First-principles data

| crystal | symmetry | case | method | result |
|---|---|---|---|---|
| NiMnTe2 | R-3m | (11-20) face, 7.6 Å film | PBEsol | mean distance to the nearest neighbour 2.583 Å; distance between the film's outermost nuclei 6.092 Å; shortest distance between two atoms 2.530 Å |
| Zn4SSeTe2 | P3m1 | - | HSE06@PBE | calculated widest gap near the Fermi level 1.147 eV; calculated gap between filled and empty levels 1.147 eV |